| Compound | Symmetry | Method | r2SCAN high-frequency relative permittivity |
|---|---|---|---|
| HgCd2F6 | P3_112 | DFT-r2SCAN | 2.87 |
| Sr3Mg4ON4 | C2/m | DFT-r2SCAN | 5.01 |
| Na2HfMoO6 | P2_1/c | DFT-r2SCAN | 5.45 |
| ordered Mg0.5Zn0.5O | Cmmm | DFT-r2SCAN | 3.29 |